First-principles data

Li<sub>3</sub>Sb (Pm-3n, No. 223) | HSE | computed band gap: 0.9 eV; vs experiment: Li3Sb (hexagonal, P63/mmc): band gap = 1.0 eV (n-type)
Tl<sub>2</sub>Al<sub>2</sub>SSe<sub>3</sub> (P3m1, No. 156) | GGA-PBEsol | computed band gap: 0.0 eV
Ga<sub>2</sub>HgPdLa (F222, No. 22) | r²SCAN | lattice constant a: 6.307 Å | lattice constant b: 6.342 Å | lattice constant c: 10.48 Å | density: 9.271 g/cm³ | mean distance to the nearest neighbour: 2.720 Å | mean distance from Hg to its 4 nearest neighbours: 2.629 Å
MoVW<sub>2</sub> (Fm-3m, No. 225) | BEEF-vdW | energy of formation: -0.1 eV/atom